Calculated properties

## Ta4WCr3N4 (tantalum tungsten chromium nitride) (#38)
TASK results
mean density of states in a window of roughly ±0.4 eV centred on E_F: 0.300 states/eV per atom

## Ba2Nb5O9 (barium niobium oxide) (#123), +3% (001) biaxial strain
WC results
mean density of states in a window of roughly ±0.4 eV centred on E_F: 0.225 states/eV per atom

## TiVNi2Si4 (titanium vanadium nickel silicide) (#123), P4/mmm ordering, 67% unlike pairs
DFT-PBEsol results
mean density of states in a window of roughly ±0.4 eV centred on E_F: 0.605 states/eV per atom
energy measured from that of the P4/mmm ordering with an unlike-pair fraction of 33%: 2.744 meV per atom

## VZrPt2S8 (vanadium zirconium platinum sulfide) (#156), under 1.5 GPa pressure
rev-vdW-DF2 results
mean density of states in a window of roughly ±0.4 eV centred on E_F: 0.314 states/eV per atom
spin polarisation near the Fermi level: 57.56 %
largest local spin magnetic moment μ_spin: 1.215 μB

## Ba3Ni2O6 (barium nickel oxide) (#139), -2.4% (100) biaxial strain
DFT (LDA) results
mean density of states in a window of roughly ±0.4 eV centred on E_F: 0.703 states/eV per atom
spin polarisation near the Fermi level: -0.84 %
largest local spin magnetic moment μ_spin: 0.305 μB

## NbZrW2C4 (niobium zirconium tungsten carbide) (#10)
SCAN+rVV10 results
mean density of states in a window of roughly ±0.4 eV centred on E_F: 0.334 states/eV per atom

## PtRhNiAl3 intermetallic (#139)
DFT-PBEsol results
mean density of states in a window of roughly ±0.4 eV centred on E_F: 0.383 states/eV per atom

## SrCu4Sn2 intermetallic (#140)
AM05 results
mean density of states in a window of roughly ±0.4 eV centred on E_F: 0.288 states/eV per atom

## Sc3TiAl2O9 (P-3m1)
DFT-PBEsol results
remark: doubtful: the cells may be in different spin or electronic states, so their differences needn't come from the stated change
mean density of states in a window of roughly ±0.4 eV centred on E_F: 0.407 states/eV per atom

## Fe2GeMnSi (#10)
DFT-PBEsol results
mean density of states in a window of roughly ±0.4 eV centred on E_F: 0.931 states/eV per atom
spin polarisation near the Fermi level: -23.97 %
largest local spin magnetic moment μ_spin: 2.484 μB

## Li3Na3NiO6Zn2 (#157)
DFT-r2SCAN results
remark: doubtful: the average over energy may be far from the value at the Fermi level itself, and can even change the other way
mean density of states in a window of roughly ±0.4 eV centred on E_F: 0.185 states/eV per atom

## W2IrRh3Al2 (Cmmm)
OFR2 results
mean density of states in a window of roughly ±0.4 eV centred on E_F: 0.350 states/eV per atom

## AgAu2CuNi4Pb8 (#12), under 1 GPa pressure
optB88-vdW results
mean density of states in a window of roughly ±0.4 eV centred on E_F: 0.539 states/eV per atom

## spinel MgO4Ti2, -1.2% (111) biaxial strain
DFT-PBEsol results
mean density of states in a window of roughly ±0.4 eV centred on E_F: 0.568 states/eV per atom
energy difference ΔE with respect to the unstrained lattice: 2.810 meV per atom
average in-plane normal stress (+ tensile, − compressive): -3.326 GPa

## As4Al2NSb5 (Pm), on the lattice of In4Al2NSb5
DFT-HSE06 results
mean density of states in a window of roughly ±0.4 eV centred on E_F: 0.288 states/eV per atom

## HfTiIr4Zn2 (I-4m2)
DFT-PBEsol results
mean density of states in a window of roughly ±0.4 eV centred on E_F: 0.373 states/eV per atom